First-principles data

HSE06-D3(BJ)//r²SCAN+rVV10 with a ωB97M-V cluster correction predicts that the reaction O-H* + SiH3(NiPr2) → O-SiH2(NiPr2)* + H2 (first ligand exchange) on amorphous SiO2 with 4.1 OH per nm² (1.45 nm² cell) (remark: not checked against measurements; includes a rearrangement after desorption; one patch of a glass that a learned potential made) has a desorption energy of the gaseous product of -0.21 eV.